DFT results

compound	system	theory	remark	result
surface reaction *HF → *F + *H on the Ru(0001) surface already carrying 9.8 fluorine atoms per nm²	cell cross-section 1.02 nm^2	optB88-vdW//rev-vdW-DF2	the same calculation in rev-vdW-DF2 missed its lab check on clean surfaces' barriers; an adsorbed state may be short-lived; the barrier may be too high, as the path starts above the reactants' lowest state; the layer rearranges into a higher form than its reference, and a lower one may exist	activation energy from the adsorbed reactant 1.62 eV
*H₂O → *OH + *H over Mo(111)	-	r2SCAN+rVV10//rev-vdW-DF2	the same calculation in rev-vdW-DF2 missed its lab check	activation energy from the adsorbed reactant 0.54 eV; saddle-point energy with respect to the gaseous reactant -0.36 eV